DFT results

Calculations on La₃Rh₂Ir [C2/m, no. 12] with r2SCAN yield a nearest neighbours (Rh–Rh) of 2.92 Å, a nearest neighbours (La–Ir) of 2.94 Å and a nearest neighbours (La–Rh) of 2.94 Å.
With r²SCAN + SOC, we obtain for C3H5BrCuN3S [P21/c] a valence spin splitting of 0.00 meV, a valence spin splitting coefficient α of 0.00 eV Å, a conduction spin splitting of 0.00 meV and a conduction spin splitting coefficient α of 0.00 eV Å.
With HSE06, we obtain for K₂NpSbSe₄ [P2/m, no. 10] a theoretical least direct gap of 1.66 eV.
With r2SCAN, we obtain for Pd₃SnSb₂ [P2₁/m, no. 11] a states at Fermi level with spin-orbit coupling of 0.44 per eV per atom.
Calculations on Ni7GaP2 [I4/mmm] with r2SCAN yield an elastic constant (C11) of 306 GPa, an elastic constant (C12) of 147 GPa, an elastic constant (C13) of 159 GPa, an elastic constant (C33) of 293 GPa, an elastic constant (C44) of 102 GPa and an elastic constant (C66) of 76.5 GPa.
With r²SCAN+rVV10 shifted to the HSE06 gap, we obtain for Na₂TeI₆ [R3̄, no. 148] a refractive index at long wavelengths of 2.55, an electronic permittivity of 6.52, a refractive index at 589 nm of 3.04, a birefringence at long wavelengths of 0.056, a birefringence at 589 nm of 0.083 and an onset of direct absorption at 1 per μm of 2.68 eV.
With r2SCAN, we obtain for Tb₁₁Pd₄In₉ [Cmmm, no. 65] a states at the Fermi level of 0.50 per eV per atom.
Calculations on Na3Cr3GeO8 [R-3m] with r²SCAN+U yield a largest spin moment within a sphere of 2.45 μB.